Simulation summary

LaAlSi2 (#164), r²SCAN geometry / LAK / (ρ₀λ)_a, constant mean free path 17.7 ×10⁻¹⁶ Ω m² / ρλ along the c axis at constant λ 134 ×10⁻¹⁶ Ω m² / resistivity scaling figure of merit ρλ (constant-λ approximation, from orientation-averaged σ) 24.9 ×10⁻¹⁶ Ω m²
the gas-phase dissociative electron attachment e⁻ + MoClI → MoCl + I⁻ / ωB97M-V//ωB97X-D3(BJ) (remark: not checked against measurements) / Eth (thermochemical, 0 K) -0.36 eV
TiBr4 + AlCl3 → TiBr3Cl + AlBrCl2 (gas-phase ligand exchange) / CCSD(T)//ωB97X-D3(BJ) (remark: not checked against measurements) / molar reaction enthalpy ΔrH at T = 298 K 4.5 kJ/mol
YNi2Si2 (#139) / RPBE (remark: not checked against measurements) / (ρ₀λ)_a, constant mean free path 12.2 ×10⁻¹⁶ Ω m² / ρλ along the c axis at constant λ 8.13 ×10⁻¹⁶ Ω m² / orientation-averaged ρ₀λ figure of merit in the constant-mean-free-path approximation 10.4 ×10⁻¹⁶ Ω m²
the reaction cyclo[CH2CH2CH2CH2CH2CH]* → cyclo[CH2CH2CH2CH2CHCH]* + H* on Mo/N-terminated β-Mo2N(001) / optB88-vdW//rev-vdW-DF2 (remark: the same calculation in rev-vdW-DF2 missed its lab check) / activation barrier relative to the adsorbed reactant 0.57 eV
RuAl(110) (clean surface), C atom (in CH3In; bonded to 3 H and In) of reacted InMe3 (split into CH3In (on Al and Ru) and 2 × CH3 (on Al and Ru)), surface coverage 1.00 nm⁻² / r2SCAN ΔSCF on r2SCAN+rVV10 geometries (remark: not checked against measurements; other products may be lower; a charge-transfer final state, so the main line may lie higher) / EB(C 1s) + Φ(adsorbate-free surface) − EB(C 1s, C bonded to 3 H and In in gas-phase InMe3) -0.85 eV / final-state (screening) part of the C 1s shift (relative to C bonded to 3 H and In in gaseous InMe3, after adding the adsorbate-free surface's work function) -2.11 eV
bare Al(111) surface, N atom (bonded to 3 H, and to Al of the surface) of intact adsorbed NH3, surface coverage 0.91 nm⁻² / r2SCAN ΔSCF on r2SCAN+rVV10 geometries (remark: not checked against measurements) / shift in N 1s core ionisation energy (binding energy plus adsorbate-free surface work function) relative to nitrogen attached to 3 H in NH3 gas -0.60 eV / N 1s binding-energy shift excluding final-state relaxation, with the pre-adsorption surface work function added (reference: N bonded to 3 H in gas-phase NH3) 2.90 eV / N 1s binding-energy shift due to final-state effects, relative to nitrogen bonded to 3 hydrogen atoms in gaseous NH3, after adding the work function of the surface without adsorbates -3.50 eV
gas-phase dissociative electron attachment e⁻ + SeCl(NHMe) → SeCl⁻ + NHMe / r2SCAN-D4//ωB97X-D3(BJ) (remark: not checked against measurements) / Eth (thermochemical, 0 K) 0.03 eV
Si, As substitutional next to the C interstitial, charge 0, spin 1/2, about Cs symmetry, nucleus: Si with 1 C at 1.85 Å and 3 Si at 2.35 to 2.44 Å, 1.85 Å from the atom with the most spin / DFT-HSE06 (remark: sensitive to the k-mesh; the isotropic part lacks core polarization) / isotropic hyperfine interaction with the ²⁹Si nucleus 33.7 MHz / ²⁹Si dipolar hyperfine coupling T (A∥ = a_iso + 2T) -0.86 MHz
gas-phase reaction e + RhI4 → RhI3⁺ + I + 2e with rearrangement of the fragment ion / CCSD(T)//ωB97X-D3(BJ) (remark: not checked against measurements; a ground state's spin is unsure) / Eth (thermochemical, 0 K) 10.13 eV
amorphous oxide of In and Ga in the atomic ratio 1:1, In atom (bonded to 5 O at 2.09 to 2.31 Å), quenched sample no. 2, free of defects / HSE06 on r2SCAN geometries (remark: such values missed their lab check, which had only other elements; a learned potential made the glass) / ¹¹⁵In nuclear quadrupole coupling constant (C_Q) -236 MHz
single Mo adatom on monolayer h-BN / transition-state theory on PBEsol (remark: the same calculation in r2SCAN+rVV10 missed its lab check on barriers; the search for paths was incomplete; the prefactor is assumed, and may be tenfold off; only a scale, as the barrier is under 3 kT) / hop frequency per pathway in the easiest direction at 25 °C 5.7e+12 s⁻¹ / hop frequency per pathway in the easiest direction at 100 °C 7.3e+12 s⁻¹ / hop frequency per pathway in the easiest direction at 250 °C 1e+13 s⁻¹ / hop frequency per pathway in the easiest direction at 400 °C 1.4e+13 s⁻¹
amorphous HfO2 bearing 6.7 OH per nm², with adsorbed WCl6, molecular adsorption, coverage 0.84 nm⁻² / HSE06-D3//r2SCAN+rVV10 (remark: not checked against measurements; one small patch, and a learned potential made the glass; at best metastable, as a reacted form is lower in r2SCAN+rVV10; a bond of the surface opens) / Ead (negative values indicate attraction to the surface) -1.77 eV
C3H3N2⁻ binding to [In(H2O)6]³⁺ in water (giving [In(C3H4N2)(OH)(H2O)4]²⁺ + H2O), ligand, in any protonation state: pyrazole / ωB97M-V/SMD//B3LYP-D4 with 12 explicit outer waters plus a DLPNO-CCSD(T) correction found without them (remark: the same calculation in ωB97M-V/SMD missed its lab check; the method's mean absolute error on like measurements is 2.3 log units; a structure keeps a stray imaginary mode) / log K for binding at 25 °C 14.5
CuAl2 (#140), randomly placed Cu vacancies, 2.9 defects per 100 lattice sites, i.e. 9% of the Cu sublattice, static lattice, directionally averaged / LDA + Kubo-Greenwood on PBEsol geometries (remark: not checked against measurements; over 15% unsure, as the sampled cells differ; the extrapolation to zero broadening is over 20% unsure) / ρ_res 5.2 micro-ohm cm / residual resistivity per unit defect concentration 1.8 μΩ cm per % of sites
surface reaction SiClCH2CHCH2_ads → CH2CHCH2_ads + SiCl_ads at the Co/Si-terminated (100) surface of CoSi / optB88-vdW//rev-vdW-DF2 (remark: the same calculation in rev-vdW-DF2 missed its lab check) / activation barrier relative to the adsorbed reactant 0.98 eV